Calculated properties

[HSE06] CsNaCdSnS4 [I-4]: minimum optical phonon frequency ω_min at the Γ point (imaginary modes negative) = 54.34 cm⁻¹
[LDA] Cu1 S1 Tl1 [P4/nmm], using the TlCuSe cell parameters: minimum optical phonon frequency ω_min at the Γ point (imaginary modes negative) = 25.01 cm⁻¹
[rVV10] Au2 Br6 Ru1 [R-3], using the Ag2RuBr6 cell parameters (remark: doubtful): minimum optical phonon frequency ω_min at the Γ point (imaginary modes negative) = 20.17 cm⁻¹
[r2SCAN] As7 P5 Ru3 [P1], uniaxial strain ∥ [010]: +3%, transverse dimensions constant: minimum optical phonon frequency ω_min at the Γ point (imaginary modes negative) = 123.2 cm⁻¹
[MACE-MPA-0 (machine-learned potential)] Al1 La3 O1 [P4/mmm]: minimum optical phonon frequency ω_min at the Γ point (imaginary modes negative) = 70.65 cm⁻¹
[PBEsol] Mo1 Pd3 [R-3m], sheared by +4.5% between the [1-100] and [11-20] axes: minimum optical phonon frequency ω_min at the Γ point (imaginary modes negative) = 71.24 cm⁻¹
[HSE06] Ag3 Al1 [Imm2]: minimum optical phonon frequency ω_min at the Γ point (imaginary modes negative) = 52.51 cm⁻¹
[SevenNet-l3i5 (machine-learned potential)] Ge1 Si3 Sn4 [R3m], sheared by +4.5% between the [1-100] and [0001] axes: minimum optical phonon frequency ω_min at the Γ point (imaginary modes negative) = 24.80 cm⁻¹
[PET-OMat-S (machine-learned potential)] Hg4SSeTe2 [R3m]: minimum optical phonon frequency ω_min at the Γ point (imaginary modes negative) = 17.36 cm⁻¹
[r2SCAN] Cd1 Te2 Zn1 [Pmm2], (001) biaxial strain, ε = -1%: minimum optical phonon frequency ω_min at the Γ point (imaginary modes negative) = 27.48 cm⁻¹
[PBEsol] RuAuSn4 [P4/mmm]: minimum optical phonon frequency ω_min at the Γ point (imaginary modes negative) = 72.40 cm⁻¹
[r2SCAN] Au1 V1 [P4/nmm], at 8 GPa: minimum optical phonon frequency ω_min at the Γ point (imaginary modes negative) = 114.4 cm⁻¹